| Formula | Space group | System | measured | Theory | Result |
|---|---|---|---|---|---|
| CoPd2Pt2(001) surface | P2/m | - | - | r²SCAN | vacuum work function 4.86 eV |
| Ti2V10W3Ag5 | P4/mmm | - | - | GGA-PBEsol | crystallographic density Dx 9.62 g cm⁻³; energy relative to competing phases 19 meV/atom; Fermi-level density of states 1.00 per eV per atom |
| Li3SbS4 | I-42m | - | - | r2SCAN+rVV10 | formation energy per atom -0.98 eV atom⁻¹ |
| ordered RhIn0.5Ga0.5 | P4/mmm | hydrogen interstitial | - | r²SCAN | binding energy for single-H insertion -0.83 eV; relaxation volume of one H interstitial 4.7 Å3; H-induced change in net cell magnetic moment (one atom added) 0.00 μ_B |
| Ba2SrIrO6 | C2/m | - | - | HSE06, on the structure from r2SCAN | high-frequency dielectric constant ε∞ 4.73 |
| LaAlGe3O9 | R-3 | - | - | r²SCAN | crystallographic density Dx 5.53 g cm⁻³; energy relative to competing phases 68 meV/atom; atomization energy per atom 5.61 eV atom⁻¹ |
| VFeRuAl | F-43m | - | - | r²SCAN | net magnetic moment μ 0.00 μB per atom |
| Rb3(SH)2(SeH) | P2_1/c | - | - | r2SCAN+rVV10 | bulk modulus K 15 GPa |
| CaTiSiO5 | C2/c | - | CaTiSiO5 (sphene): formation enthalpy -2603 kJ/mol (298.15 K) | HSE | formation energy per atom -3.18 eV atom⁻¹ |
| Ba2CuH5 | Ama2 | - | - | the study of doping limits (r2SCAN+rVV10, against HSE06's band edges) | n-type Fermi-level pinning position below the conduction band edge 0.49 eV |
| ScCrV2O6 | R3 | ion: Cu, by: interstitial, directions: 1 | - | HSE06 (on a learned potential's structures, which DFT didn't relax again where its forces were small, with any size correction from that potential's own relaxations, and in HSE06's lattice) | Em (Cu_i, lowest-barrier path, HSE06) 1.10 eV |
| Rb6Mg5Br2Cl14 | I4mm | - | - | HSE | calculated bandgap 4.98 eV |
| Sn5As6 | R3m | non-spin-polarized | - | r²SCAN | formation energy per atom 0.00 eV atom⁻¹ |
| BiAuCl4(112) surface | P4_122 | - | - | r²SCAN | surface energy per unit area 0.10 J/m² |
| AgTaO3 | Pnma | interstitial He | - | r²SCAN | He-induced change in net cell magnetic moment (one atom added) 0.00 μ_B |
| Mn4GeS8 | F222 | - | - | r²SCAN | mean atomic volume 20.2 Å³ per atom |